DFT results

When BaClNNa2 (space group P4/mmm) is calculated with PET-OMat-S (machine-learned potential), the V/N is 25 A^3/atom.